- (101)-oriented alpha-cristobalite SiO₂ with 4.9 Q3 Si-OH surface sites per nm², band of the C-C stretch of CH bonded to two C and Ru (mixed with the bend of CH bonded to two C and Ru; the higher in wavenumber of 2 such; 2 modes per cell) at the reacting site before the step O-Ru(C5H5)* + HCOOH → O-Ru(O2CH)* + CpH (earlier: RuCp2 binds at O-H and loses Cp as CpH), 1.6 nm² surface cell: DFT-PBEsol (remark: not checked against measurements) IR band intensity per simulation cell (electric field along the surface normal) 0.4 km/mol
- surface-hydroxylated α-Al₂O₃(0001) with bridge-bonded OH at an areal density of 15.3 nm⁻², band of the O-H stretch of OH bonded to two Al (3 modes per cell) at the reacting site after the step O-H* + HfI4 → O-HfI3* + HI, 1.4 nm² surface cell: rev-vdW-DF2 (remark: not checked against measurements; the product may have lower forms) IR band intensity per simulation cell (electric field along the surface normal) 94 km/mol
- bare (111)-oriented Cu, band of the rock of CH3 bonded to Si (mixed with the antisymmetric Si-C stretch of CH3 bonded to Si; the 2nd highest in wavenumber of 3 such; 2 modes per cell) at the reacting site after the step SiMe3(NMe2) → SiMe3* + NMe2*, 0.9 nm² surface cell: DFT-PBEsol (remark: not checked against measurements; the product may have lower forms) IR band intensity per simulation cell (electric field along the surface normal) 0.1 km/mol
- Si(110) covered with hydrogen except at the reacting site, band of the bend of SiH bonded to Ge and two Si (2 modes per cell) at the reacting site before the step Cl* + H* → HCl(g) (at two bonded surface atoms (Ge-Cl and Ge-H)), 1.3 nm² surface cell: r2SCAN+rVV10 (remark: not checked against measurements) IR band intensity per simulation cell (electric field along the surface normal) 1.7 km/mol
- a-InGaZnO₄ terminated by OH at an areal density of 6.9 nm⁻², band of the bend of OH bonded to Ga and In (the higher in wavenumber of 2 such; one mode per cell) at the reacting site before the step O-AlCl2* + H2O → O-AlCl(OH)* + HCl (earlier: AlCl3 monomer binds at O-H and loses Cl as HCl), 1.2 nm² surface cell: r2SCAN+rVV10 (remark: not checked against measurements; one small patch, and a learned potential made the glass) IR band intensity per simulation cell (electric field along the surface normal) 5.6 km/mol
- (0001) face of beta-Si₃N₄ carrying 6.0 NH₂ sites and 6.0 NH sites per nm², band of the umbrella of CH3 bonded to N (4 modes per cell) at the reacting site before the step N-Hf(NH2)(NMe2)2* + NH3 → N-Hf(NH2)2(NMe2)* + HNMe2 (earlier: Hf(NMe2)4 binds at N-H and loses NMe2 as HNMe2, then NH3 replaces the grafted group's NMe2 with NH2, releasing HNMe2), 1.5 nm² surface cell: DFT-PBEsol (remark: not checked against measurements) IR band intensity per simulation cell (electric field along the surface normal) 2.3 km/mol
- AlN(10-10), with one NH2 on each top Al and one H on each top N, band of the bend of NH bonded to three Al (the 3rd highest in wavenumber of 4 such; 2 modes per cell) at the reacting site before the step N-H* + N-Hf(NH2)3* → (N)2Hf(NH2)2* + NH3 (earlier: HfCl4 binds at N-H and loses Cl as HCl, then NH3 replaces the grafted group's Cl with NH2, releasing HCl (three times)), 0.9 nm² cell: DFT-PBEsol (remark: not checked against measurements; another conformer than in r2SCAN+rVV10) IR band intensity per simulation cell (electric field along the surface normal) 48 km/mol
- bare (0001)-oriented Ru, band of the symmetric C-H stretch of CH3 bonded to C (2 modes per cell) at the reacting site after the step SiH3(NiPr2) → SiH3* + NiPr2*, 1.0 nm² surface cell: DFT-PBEsol (remark: not checked against measurements; the product may have lower forms) IR band intensity per simulation cell (electric field along the surface normal) 15 km/mol
- bare (110)-oriented Mo, band of the skeletal bend at CH bonded to two C and two Mo (2 modes per cell) at the reacting site after the step RuCp2 → Ru(C5H5)* + C5H5*, 1.1 nm² surface cell: DFT-PBEsol (remark: not checked against measurements; the product may have lower forms) IR band intensity per simulation cell (electric field along the surface normal) 0.1 km/mol
- bare Ir(111), band of the symmetric C-H stretch of CH2 bonded to C and Ir (one mode per cell) at the reacting site after the step ZnEt* → Zn* + Et* (earlier: ZnEt2 dissociates at its bond to Et), 1.0 nm² cell: DFT-PBEsol (remark: not checked against measurements; the product may have lower forms) IR band intensity per simulation cell (electric field along the surface normal) 0.9 km/mol
- hydroxyl-terminated monoclinic HfO₂(-111) with 2.3 terminal and 2.3 bridged OH per nm², band of the O-H stretch of hydrogen-bonded OH bonded to two Hf (the higher in wavenumber of 2 such; one mode per cell) at the reacting site after the step O-H* + MoF6 → O-MoF5* + HF, 1.3 nm² surface cell: DFT-PBEsol (remark: not checked against measurements; other bonds also changed, which the equation doesn't show; the product may have lower forms) IR band intensity per simulation cell (electric field along the surface normal) 87 km/mol